Calculated properties

PET-OMat-S (machine-learned potential) gives TiPtAg (#107) a second-order elastic constant C44 of 72.14 GPa and a Voigt-Reuss-Hill Poisson ratio ν_VRH of 0.328.
PET-OMat-S (machine-learned potential) gives NiSn2 (#140) a second-order elastic constant C44 of 19.98 GPa, a Voigt-Reuss-Hill Poisson ratio ν_VRH of 0.347, a longitudinal wave speed cL in a polycrystal of 3.814 km/s, a vt (polycrystal) of 1.847 km/s and a Debye temperature from elastic wave velocities of 230.1 K.
MACE-MPA-0 (machine-learned potential) gives Ca3Ru2Au (#123) a second-order elastic constant C44 of 24.32 GPa and a Voigt-Reuss-Hill Poisson ratio ν_VRH of 0.353.
PET-OMAD-S (machine-learned potential) gives SnSiGe2 (#115) a second-order elastic constant C44 of 35.87 GPa, a Voigt-Reuss-Hill Poisson ratio ν_VRH of 0.295, a Vickers hardness (empirical model) of 4.287 GPa, a longitudinal wave speed cL in a polycrystal of 4.454 km/s, a vt (polycrystal) of 2.402 km/s and a Debye temperature from elastic wave velocities of 274.3 K.
PET-OMat-S (machine-learned potential) gives Mg2Cd4SeTe5 (#156) a second-order elastic constant C44 of 11.03 GPa, a Voigt-Reuss-Hill Poisson ratio ν_VRH of 0.340, a longitudinal wave speed cL in a polycrystal of 3.293 km/s, a vt (polycrystal) of 1.623 km/s and a Debye temperature from elastic wave velocities of 166.5 K.
PET-OMat-S+D3(BJ) (machine-learned potential) gives CsKLa2O4 (P-6m2) a second-order elastic constant C44 of 16.56 GPa, a Voigt-Reuss-Hill Poisson ratio ν_VRH of 0.299, a longitudinal wave speed cL in a polycrystal of 4.494 km/s, a vt (polycrystal) of 2.408 km/s and a Debye temperature from elastic wave velocities of 296.4 K.
PET-MAD-S 1.6 (machine-learned potential) gives Ca3MgAg2 (P4/mmm) a second-order elastic constant C44 of 23.53 GPa, a Voigt-Reuss-Hill Poisson ratio ν_VRH of 0.297, a longitudinal wave speed cL in a polycrystal of 3.950 km/s, a vt (polycrystal) of 2.123 km/s and a Debye temperature from elastic wave velocities of 235.1 K.
MACE-MPA-0 (machine-learned potential) gives Ti2PdAl3 (#166) a second-order elastic constant C44 of 73.87 GPa, a Voigt-Reuss-Hill Poisson ratio ν_VRH of 0.269, a longitudinal wave speed cL in a polycrystal of 6.698 km/s, a vt (polycrystal) of 3.767 km/s and a Debye temperature from elastic wave velocities of 497.1 K.
PET-OMAD-S (machine-learned potential) gives Rb2MgGeTe4 (I-42m) a second-order elastic constant C44 of 9.28 GPa, a Voigt-Reuss-Hill Poisson ratio ν_VRH of 0.250, a longitudinal wave speed cL in a polycrystal of 2.588 km/s, a vt (polycrystal) of 1.495 km/s and a Debye temperature from elastic wave velocities of 152.5 K.
PET-OMAD-S (machine-learned potential) gives ZrNb3Al2C2 (#156) a second-order elastic constant C44 of 117.2 GPa, a Voigt-Reuss-Hill Poisson ratio ν_VRH of 0.224, a longitudinal wave speed cL in a polycrystal of 6.737 km/s, a vt (polycrystal) of 4.020 km/s and a Debye temperature from elastic wave velocities of 538.2 K.
hybrid DFT (HSE06) predicts that Hf2FeCu (#225) has a second-order elastic constant C44 of 34.06 GPa, a maximum atom-resolved spin moment of 2.103 μ_B, a Voigt-Reuss-Hill Poisson ratio ν_VRH of 0.362, a longitudinal wave speed cL in a polycrystal of 3.819 km/s, a vt (polycrystal) of 1.776 km/s and a Debye temperature from elastic wave velocities of 232.6 K.
PET-MAD-S 1.6 (machine-learned potential) predicts that In4Al2As3Sb3 (#156) has a second-order elastic constant C44 of 23.03 GPa, a Voigt-Reuss-Hill Poisson ratio ν_VRH of 0.292, a Vickers hardness (empirical model) of 3.791 GPa, a longitudinal wave speed cL in a polycrystal of 4.068 km/s, a vt (polycrystal) of 2.205 km/s and a Debye temperature from elastic wave velocities of 236.9 K.